{"formula": "Si", "sg": "Fd-3m", "case": "ordered alloy with Ga on 1 of 16 Si sites, neutral Si15Ga cell of symmetry F-43m, in tension along [111], other stresses relaxed", "xc": "GGA-PBEsol", "true tensile stress at 15% strain [GPa]": 18.4, "true tensile stress at 17.5% strain [GPa]": 19.5, "true tensile stress at 20% strain [GPa]": 19.7, "true tensile stress at 22.5% strain [GPa]": 19.0}
{"formula": "InGaZnO4 in a low-density amorphous state at 5.53 g/cm³", "case": "Zn atom (bonded to 4 O at 1.89 to 2.40 Å), quenched structure 8, no defects", "xc": "r2SCAN with semicore states", "remark": "such values missed their lab check; a learned potential made the glass", "nuclear quadrupole coupling constant C_Q of ⁶⁷Zn [MHz]": 42.2}
{"formula": "Pt(111) surface carrying 22.5 adsorbed oxygen atoms per nm², with no termination before adsorption", "case": "reaction O(g) → O(surface), periodic surface cell, 0.80 nm² in area", "xc": "rev-vdW-DF2//r2SCAN+rVV10", "remark": "r2SCAN+rVV10 missed its lab check; a rebuilt layer, which a real surface needn't reach; r2SCAN+rVV10's magnetism here may be an artefact", "mean ΔE_rxn from zero up to this coverage [eV]": -3.89}
{"formula": "gas-phase reaction Nb(OMe)5 + NH3 → Nb(NH2)(OMe)4 + MeOH", "xc": "transition-state theory on ωB97M-V//PBE0-D3(BJ)", "remark": "not checked against measurements; the saddle lies below the separated products; the barrier from the reactants' complex may be much higher", "log10 of the effective first-order rate constant in s⁻¹ for 100 Pa of coreactant at 200 °C": -0.1, "log10 of the effective first-order rate constant in s⁻¹ for 100 Pa of coreactant at 300 °C": 0.2, "log10 of the effective first-order rate constant in s⁻¹ for 100 Pa of coreactant at 400 °C": 0.5}
{"formula": "a-InZnO (In:Zn = 1:5)", "case": "O atom (bonded to 1 In and 3 Zn; 3.89 Å from the defect) at interstitial H (charge -1; as a hydroxyl; nearest metals Zn at 2.4 Å, Zn at 2.4 Å, Zn at 2.6 Å, Zn at 2.8 Å and Zn at 2.9 Å)", "xc": "LAK on r2SCAN geometries", "remark": "such values missed their lab check; a learned potential made the glass; it may ionize in a larger cell; metals trap two of the electrons, and in HSE06 such forms are almost never as stable as charge +1; includes a lasting rearrangement of the glass", "C_Q(¹⁷O) [MHz]": 5.19}
{"formula": "surface reaction CH2CCH2(ads) + O(ads) → CH2CCH(ads) + OH(ads) on Mo(321)", "xc": "RPBE//rev-vdW-DF2", "remark": "not checked against measurements", "reaction energy for separately adsorbed reactants and products [eV]": -0.15}
{"formula": "OH-terminated m-HfO2(001) (7.6 bridging OH nm⁻²)", "case": "surface Hf atom (bonded to 6 O, and to N of the adsorbate; 0.9 Å below the adsorbate-free surface's top heavy atom) beside the adsorbed product of the step O-H* + Hf(NEtMe)4 → O-Hf(NEtMe)3* + HNEtMe, areal coverage of 0.95 per square nanometer", "xc": "r2SCAN ΔSCF on r2SCAN+rVV10 geometries", "remark": "its lab check passed, but had no case like this; its calibration, in a metal, may not carry over; the product may have lower forms; less sure for a transition metal in a compound", "Hf 4f7/2 XPS binding energy referred to the vacuum level of the surface before adsorption and calibrated to a single measured peak [eV]": 21.35}
{"formula": "(101)-oriented α-cristobalite SiO2 with a single-silanol surface concentration of 4.9 × 10¹⁴ cm⁻²", "case": "C atom (in a molecule with no bond to the surface; bonded to 3 H and C; one of 3 alike) of intact adsorbed (2,4-dimethylpentadienyl)(ethylcyclopentadienyl)ruthenium, areal coverage of 0.61 per square nanometer", "xc": "r2SCAN ΔSCF on r2SCAN+rVV10 geometries", "remark": "its lab check passed, but had no case like this", "C 1s XPS binding energy referred to the vacuum level of the surface before adsorption and calibrated to a single measured peak [eV]": 290.20}
{"formula": "a-Na2Si2O5", "case": "reaction Si-O + H2O → Si-OH + H-O of one molecule with one Si-O bond, averaged over 3 representative bonds", "xc": "rev-vdW-DF2 on r2SCAN+rVV10 geometries", "remark": "barely checked against measurements; a learned potential made the glass; probably about 0.2 eV too low, to judge by coupled cluster on molecules; the search is unsure in glasses with a metal; at some sites the attacked bond doesn't fully break; at some sites it includes a lasting rearrangement of the glass; at some sites a higher saddle may lie on the way", "energy of the transition state with respect to the separated reactants (free molecule and glass) [eV]": 1.15}
{"formula": "two-atom system of uncharged Nb and Pd in free space", "case": "lowest electronic state found, head-on collision, vs. center-of-mass energy", "xc": "scalar-relativistic MP2", "remark": "not checked against measurements; less sure, as one determinant describes the pair poorly", "minimum interatomic separation R_min in a collision at 100 eV [Å]": 1.131, "minimum interatomic separation R_min in a collision at 1000 eV [Å]": 0.685}
{"formula": "gaseous trifluoroacetylacetone (enol) (Htfac)", "case": "C atom (bonded to 3 H and C), isolated-molecule calculation", "xc": "r2SCAN ΔSCF on r2SCAN+rVV10 geometries", "C 1s CEBE (vs. vacuum, calibrated to one measured line) [eV]": 291.72, "ΔBE(C 1s) vs. gas-phase CH4 (reference C bonded to 4 H) [eV]": 0.88, "C 1s BE shift, initial-state part (reference: C bonded to 4 H in gas-phase CH4) [eV]": 1.45, "final-state term of ΔBE(C 1s) vs. gas-phase CH4 (reference C bonded to 4 H) [eV]": -0.57}
{"formula": "Ni vacancy on Ni/Si-terminated fluorite NiSi2(331)", "case": "bulk-truncated surface, most stable termination", "xc": "r²SCAN", "remark": "not checked against measurements; its lowest form is Si vacancy plus Si on Ni's site; which defect holds an off-stoichiometry is unsure; this ideal face wouldn't be stable in equilibrium", "effective formation energy at 300 °C relative to the stoichiometric bulk crystal [eV]": -0.22}
{"formula": "a-InGaZnO (In:Ga:Zn = 2:1:3)", "case": "Ga atom (bonded to 4 O; 3.61 Å from the defect) at an O vacancy holding two H (charge 0; as two H on metals; the missing O was bonded to 1 In and 2 Zn; nearest metals Zn at 2.2 Å, In at 2.2 Å, Zn at 2.4 Å, In at 2.9 Å and Zn at 3.2 Å)", "xc": "r²SCAN", "remark": "such values missed their lab check; a learned potential made the glass", "⁷¹Ga quadrupolar coupling constant C_Q [MHz]": 13.4, "EFG asymmetry parameter η": 0.37}
{"formula": "BN", "sg": "F-43m", "case": "90° Shockley partial, Burgers vector 1/6⟨112⟩, line along ⟨110⟩, glide plane (111), lowest core structure found, dipole array with cores 12 Å apart", "xc": "HSE06 on r2SCAN geometries", "remark": "not checked against measurements; a split core, whose energy depends on the cell", "average line energy of the B- and N-terminated dislocation cores, sum of core, elastic strain and fault terms [eV/Å]": 2.244}
{"formula": "a-GaZnO (Ga:Zn = 1:1)", "case": "O atom (bonded to 2 Ga and 2 Zn at 1.86 to 2.22 Å), quenched structure 2, no defects", "xc": "r2SCAN with semicore states", "remark": "such values missed their lab check; a learned potential made the glass", "C_Q(¹⁷O) [MHz]": -3.40}
{"formula": "stepped Cu(100) surface with a single Ti adatom at a close-packed step", "xc": "r2SCAN+rVV10", "remark": "this method missed its lab check on metal adatoms", "adsorption energy at the base of the step, with respect to an isolated atom (negative means binding) [eV]": -4.117}
{"formula": "P substituting for one Si atom at a depth of 4.9 Å in Ni/Si-terminated NiSi(111)", "case": "b < a < c setting", "xc": "BEEF-vdW on rescaled rev-vdW-DF2 geometries", "remark": "the same calculation in rev-vdW-DF2 missed its lab check on pure metals", "reaction energy of P-for-Si substitution by PH3 gas, with 3/2 H2(g) and solid Si as by-products [eV]": 0.01}
{"formula": "gas-phase reaction Hf(NEt2)4 → Hf(NHEt)(NEt2)3 + C2H4", "xc": "ωB97M(2)//PBE0-D3(BJ)", "remark": "not checked against measurements", "ΔH_298K for the reaction [kJ mol⁻¹]": 75.7}
{"formula": "a single Nb adatom on two layers of pseudomorphic Nb on W(110)", "xc": "transition-state theory on r2SCAN+rVV10", "remark": "not checked against measurements; functionals disagree on its spin; the added element's arrangement is assumed; only a scale, as the barrier is under 3 kT", "per-path rate constant for hopping in the lowest-barrier direction at 400 °C [s⁻¹]": 1.1e+11}
{"formula": "bare β-Si3N4(0001)", "case": "surface N atom (bonded to N and 2 Si; 0.9 Å below the adsorbate-free surface's top heavy atom) beside adsorbed atomic O, coverage 0.67 per nm²", "xc": "r2SCAN on r2SCAN+rVV10 geometries", "remark": "the surface is metastable, as it has a lower form; a bond of the surface opens", "initial-state Bader charge of N (no core hole) [e]": -1.55, "final-state Bader charge of N, including the core-hole charge [e]": -1.27}
{"formula": "fluorinated β-Ga2O3(010), θ(F) = 11.6 nm⁻²", "case": "reaction GaCl* + F* + HCl(g) → GaCl2* + HF(g) at a top Ga atom (originally bonded to 3 F and 2 O), periodic surface cell, 1.37 nm² in area", "xc": "ωB97M-V//r2SCAN+rVV10", "remark": "not checked against measurements; a state may be metastable; the surface is metastable, as it has a lower form", "reaction energy for uptake of the ligand [eV]": -0.02}
{"formula": "gas-phase dissociation RhCp → Rh + Cp", "xc": "CCSD(T)//ωB97X-D3(BJ)", "remark": "not checked against measurements; a ground state's spin is unsure; an atom's spin-orbit lowering may be too small", "bond cleavage energy at 0 K [eV]": 3.31}
{"formula": "Si2N2O", "sg": "No. 36", "case": "missing N atom, N↑ − N↓ equivalent to 0 μB at q = +3 and 1 μB at q = +2", "xc": "HISS", "remark": "the same atoms are lower as another defect; one charge is never the lowest (negative U); such values missed their lab check", "E_rel (q = +3, from the q = +2 geometry) [eV]": 2.29, "E_rel (q = +2, from the q = +3 geometry) [eV]": 2.87}
{"formula": "silylation channel of the gas-phase AlH(CH3)2 + Si2H6 reaction leading to AlH(SiH3)(CH3) + SiH3CH3", "xc": "transition-state theory with Eckart tunneling on PBE0-D3(BJ)//ωB97X-D3(BJ)", "remark": "not checked against measurements", "common logarithm of the high-pressure limiting rate coefficient in cm³ molecule⁻¹ s⁻¹ at 100 °C": -31.1, "common logarithm of the high-pressure limiting rate coefficient in cm³ molecule⁻¹ s⁻¹ at 200 °C": -27.7, "common logarithm of the high-pressure limiting rate coefficient in cm³ molecule⁻¹ s⁻¹ at 300 °C": -25.4, "common logarithm of the high-pressure limiting rate coefficient in cm³ molecule⁻¹ s⁻¹ at 400 °C": -23.8}
{"formula": "amorphous Al2O3 with 7.2 OH groups/nm²", "case": "Si atom (bonded to C and 3 Cl, and to O of the surface) of intact adsorbed Si(nPr)Cl3, areal coverage of 0.90 per square nanometer", "xc": "r2SCAN ΔSCF on r2SCAN+rVV10 geometries", "remark": "its lab check passed, but had no case like this; one small patch, and a learned potential made the glass; the surface is metastable, as it has a lower form; at best metastable, as a reacted form is lower; a bond of the surface opens", "Si 2p3/2 XPS binding energy referred to the vacuum level of the surface before adsorption and calibrated to a single measured peak [eV]": 107.99}
{"formula": "H2O on InP(100) (2×2) with P dimers each bearing a single H", "case": "intact molecule, surface coverage 0.72 nm^-2", "xc": "rev-vdW-DF2//r2SCAN+rVV10", "remark": "not checked against measurements", "adsorption energy E_ads (negative = exothermic) [eV]": -0.36}
{"formula": "two-atom system of uncharged Co and Y in free space", "case": "most stable electronic state found, E = 0 for the dissociated atoms", "xc": "scalar-relativistic ωB97M-V", "remark": "not checked against measurements", "interaction energy ΔE_int at 0.25 Å [eV]": 10703.6, "interaction energy ΔE_int at 0.3 Å [eV]": 7015.9, "interaction energy ΔE_int at 0.35 Å [eV]": 4657.3, "interaction energy ΔE_int at 0.4 Å [eV]": 3237.1, "interaction energy ΔE_int at 0.45 Å [eV]": 2322.9, "interaction energy ΔE_int at 0.5 Å [eV]": 1693.0}
{"formula": "SiF3–F molecule in an aqueous medium", "case": "before reaction begins at the bond denoted by the dash", "xc": "B3LYP-D4/C-PCM", "internuclear distance of the scissile Si–F bond to the leaving group [Å]": 1.571}
{"formula": "β-PtO2", "sg": "Pnnm", "xc": "rev-vdW-DF2", "maximum phonon frequency without LO-TO splitting [cm^-1]": 691, "zero-point vibrational energy [eV/atom]": 0.076, "lattice vibrational entropy at T = 298 K per mol of formula units [J/(mol K)]": 49.8}
{"formula": "a free-standing (011) film of 8 cation layers cut from polar orthorhombic (Pca21) Hf0.5Zr0.5O2", "case": "polar axis c, Hf and Zr in alternate planes, with 1 × (O replaced by 2 F) on each face per 37 Å² cell, faces named by its polarization as cut", "xc": "r2SCAN+rVV10", "remark": "not checked against measurements; the film left that phase as it relaxed, and what it became depends on the search", "half the slab's total excess 2D stress along the 5.25 Å lattice vector (tensile positive) [N/m]": -1.59, "surface excess stress per side of the slab, at right angles to the 5.25 Å cell axis (negative if compressive) [N/m]": 0.20, "abs. excess shear stress (per face, along the 5.25 Å cell axis) [N/m]": 0.70}
{"formula": "Y5Ge4", "sg": "No. 64", "case": "r²SCAN geometry, b < c < a setting", "xc": "r2SCAN + Boltzmann transport with a constant mean free path", "remark": "this method missed its lab check; so anisotropic that a polycrystal's value can lie far from the mean", "low-field ordinary Hall constant at 295 K for a field applied along the a direction (positive if hole-like) [×10⁻¹⁰ m³/C]": 13.3, "ordinary R_H (B ∥ b, B → 0, 295 K) [×10⁻¹⁰ m³/C]": 7.93, "weak-field ordinary Hall constant at 295 K for a c-axis field (positive if hole-like) [×10⁻¹⁰ m³/C]": 3.54, "ordinary R_H at 295 K (low-field limit, directional average, negative if electron-like) [×10⁻¹⁰ m³/C]": 8.27}
{"formula": "single Hf-for-Mo substitution 2.4 Å deep in the Si-terminated (10-11) slab of hexagonal MoSi2", "xc": "RPBE on rescaled rev-vdW-DF2 geometries", "remark": "the same calculation in rev-vdW-DF2 missed its lab check on pure metals", "formation energy of substitutional Hf on the Mo site (referenced to the elemental solids) [eV]": 0.53, "segregation energy relative to the equivalent site 4.6 Å below the surface (negative if this site is favored) [eV]": 0.21}